Simulation summary

## amorphous InGaZnO4 quenched at 270 K/ps, Ga atom (bonded to 4 O; 2.37 Å from the defect) at interstitial H (charge -1; as a hydroxyl; nearest metals Ga at 2.4 Å, In at 2.5 Å, Zn at 2.6 Å, In at 2.7 Å and Zn at 2.7 Å)
r2SCAN results
remark: not checked against measurements; a learned potential made the glass; it may ionize in a larger cell; metals trap two of the electrons, and in HSE06 such forms are almost never as stable as charge +1; includes a lasting rearrangement of the glass; without the cell's charged background, about 0.2 eV higher per unit of positive charge; with the core hole its sign may differ
Ga 1s binding energy shift without final-state effects, relative to the Ga average in the defect-free film: 0.24 eV
initial-state contribution to the Ga 1s binding energy shift, referenced to the same atom with no defect present: 0.43 eV

## a-Ga2O3, Ga atom (bonded to 5 O; to 4 O without the defect; 3.37 Å from the defect) at an O vacancy (charge +2; the missing O was bonded to 3 Ga; nearest metals Ga at 2.1 Å, Ga at 2.1 Å, Ga at 2.3 Å, Ga at 2.7 Å and Ga at 3.1 Å)
r2SCAN results
remark: not checked against measurements; a learned potential made the glass; without the cell's charged background, about 0.2 eV higher per unit of positive charge; with the core hole its sign may differ
Ga 1s binding energy shift without final-state effects, relative to the Ga average in the defect-free film: -0.11 eV
initial-state contribution to the Ga 1s binding energy shift, referenced to the same atom with no defect present: -0.13 eV